DFT results

At the vdW-DF3-opt1 level, Cs2KOBr in P4/mmm shows a lowest optical phonon at the zone centre (negative if imaginary) of -29.82 cm⁻¹.
According to SevenNet-l3i5+D3(BJ) (machine-learned potential), Pb2HfTiO6 in Imm2, #44 (at 8 GPa) has a lowest optical phonon at the zone centre (negative if imaginary) of 38.86 cm⁻¹.
At the r²SCAN level, Pb2FeNbO6 in P4/mmm, #123 shows a lowest optical phonon at the zone centre (negative if imaginary) of -152.1 cm⁻¹.
According to GGA-PBEsol, Ba2ZrTiO6 in Fm-3m, #225 has a lowest optical phonon at the zone centre (negative if imaginary) of 109.6 cm⁻¹, a mean electronic relative permittivity of 5.675, a long-wavelength refractive index (mean over directions) of 2.382 and a birefringence (extraordinary less ordinary index) of 0.000.
According to PET-OMAD-S+D3(BJ) (machine-learned potential), epsilon-InSe in P-6m2, #187 (+1.6% uniaxial strain along [0001]) has a lowest optical phonon at the zone centre (negative if imaginary) of 21.29 cm⁻¹.
At the HSE06 level, Mg2ScPd3 in P4/mmm, #123 (-1.5% uniaxial strain along [110]) shows a lowest optical phonon at the zone centre (negative if imaginary) of 86.01 cm⁻¹.
According to HSE06, ScTe in P63/mmc, #194 (-0.8% biaxial strain in the (0001) plane) has a lowest optical phonon at the zone centre (negative if imaginary) of 75.88 cm⁻¹.
According to GFN1-xTB (tight binding), W in P6/mmm, #191 has a lowest optical phonon at the zone centre (negative if imaginary) of -168.4 cm⁻¹.
At the HSE06+D3(BJ) level, SOCl2 in P21/m, #11 (at 4 GPa) shows a lowest optical phonon at the zone centre (negative if imaginary) of 65.30 cm⁻¹.
At the GGA-PBEsol level, AlB2-type ZrB2 (+6.75% shear strain between [11-20] and [1-100]) shows a lowest optical phonon at the zone centre (negative if imaginary) of 433.4 cm⁻¹.
At the GGA-PBEsol level, YScCu2O2Te2 in P4mm, #99 shows a lowest optical phonon at the zone centre (negative if imaginary) of 54.64 cm⁻¹.
According to PET-MAD-S 1.6 (machine-learned potential), Nb2Ni3Co in R-3m, #166 has a lowest optical phonon at the zone centre (negative if imaginary) of -30.21 cm⁻¹.